Calculated properties

[DFT (PBE)] Al, film, in (111) orientation,, about 12 Å thick, with Sn for the outermost Al: mean distance to the nearest neighbour = 2.855 Å, height between the outermost atoms = 10.25 Å, distance from a replaced site to the nearest atom of the rest of the film = 3.229 Å
[DFT (PBEsol)] trigonal Al1 C1 Nb1 Ti1 (10-10) surface in P-3m1, 8.0 Å film: mean distance to the nearest neighbour = 2.254 Å, distance between the film's outermost nuclei = 6.867 Å, shortest distance between two atoms = 2.035 Å
[DFT (PBE)] hexagonal N1 Zr1 (10-10) surface in P6_3/mmc, 5.5 Å film: mean distance to the nearest neighbour = 2.206 Å, distance between the film's outermost nuclei = 4.066 Å, shortest distance between two atoms = 2.185 Å
[DFT (PBE)] tetragonal ordered PdGe0.5Si0.5 (1 1 0) surface in P4/mmm, 6.5 Å film: mean distance to the nearest neighbour = 2.579 Å, distance between the film's outermost nuclei = 4.306 Å, shortest distance between two atoms = 2.425 Å
[DFT (PBE)] β-CoGa (1 1 0) surface, 6.1 Å film: mean distance to the nearest neighbour = 2.466 Å, distance between the film's outermost nuclei = 4.398 Å, shortest distance between two atoms = 2.421 Å
[DFT (PBE)] rhombohedral C1 N1 Ti2 (11-20) surface in R-3m, 9.1 Å film: mean distance to the nearest neighbour = 2.059 Å, distance between the film's outermost nuclei = 7.639 Å, shortest distance between two atoms = 1.998 Å
[DFT (PBE)] CrNiTe2 in P-3m1, (11-20) surface, 8.0 Å film: mean distance to the nearest neighbour = 2.588 Å, distance between the film's outermost nuclei = 6.297 Å, shortest distance between two atoms = 2.519 Å
[DFT (PBE)] hexagonal Ga1 Se1 (11-20) surface in P6_3/mmc, 7.7 Å film (remark: doubtful: the cells may differ in a second way, such as a distortion that only some of them made, so their differences needn't come from the stated change): mean distance to the nearest neighbour = 2.595 Å, distance between the film's outermost nuclei = 7.054 Å, shortest distance between two atoms = 2.468 Å